Calculated properties

crystal, space group, functional, remark, mixing enthalpy with respect to Pa-3 PtBi2 and Pa-3 PtSb2 [meV/atom]
rhombohedral Pt4Bi3Sb5, R3, vdW-DF-cx, doubtful: it includes the strain energy of another functional's geometry, 9.261